Computed values

Task: estimate the PBEsol+SOC result for cubic Co4MnFe3 (Im-3m) (remark: doubtful: it includes the strain energy of another functional's geometry).
Answer: E_mix (ref. CoFe and CoMn, both Pm-3m) -10.23 meV/atom